Simulation summary

At the r2SCAN+rVV10 level, Si₀.₇₇Y₀.₂₃O₁.₈₈₅ glass (remark: a learned potential made the glass; this method failed its lab check; its conductivities tend to be low) shows an Allen-Feldman thermal conductivity at room temperature of 0.735 W/m-K and a heat diffusivity at room temperature of 0.402 mm²/s.